Computed values

BEEF-vdW gives a neutral Ru-on-Nb antisite defect in Y$_3$NbRu$_4$ [P4/mmm] (32 atoms per supercell, pure elements as reference) (remark: doubtful: it includes the strain energy of another functional's geometry) a formation energy of 2.2 eV. WC gives a neutral vacant Sc site (site 4 of 4) in Sc$_4$InGaN$_6$ [Pmm2] (24 atoms per supercell, pure elements as reference) (remark: doubtful: it includes the strain energy of another functional's geometry) a formation energy of 9.6 eV. HSE12s gives the (1 0 1) facet of TaAu [P4/mmm] (film thickness 11.8 Å) an electronic DOS in a window of about ±0.2 eV centered on the Fermi energy of 0.579 states/eV per atom. r²SCAN gives the (11$\bar{2}$0) facet of Ba$_2$RhNi$_2$ [R$\bar{3}$m] (film thickness 8.5 Å) a theoretical electronic band gap of 0.0 eV. PBEsol gives the (1 1 0) facet of Ir$_2$Co$_2$NiAl$_5$ [P2/m] (film thickness 5.3 Å) a theoretical electronic band gap of 0.0 eV. LDA predicts that substitutional Ru on the Zn site in kesterite CZGeS (1 out of 4) (remark: doubtful: the moment doesn't fit the electron count, so bands are partly filled on this k-mesh) has a total magnetization of the cell of 0.587 μB and a largest local magnetic moment (spin contribution) of 0.300 μB. r2SCAN+D3(BJ)-ATM+SOC predicts that the (1 0 1) facet of Sr$_4$SnP [P4/mmm] (film thickness 4.4 Å) (remark: doubtful: it includes the strain energy of another functional's geometry) has a surface energy γ of 0.5 J/m^2. HSE06 predicts that the (110) surface of TiPd2Zn3 [P4mm] (9.0 Å film) (remark: doubtful: it includes the strain energy of another functional's geometry) has a surface energy γ of 1.2 J/m^2.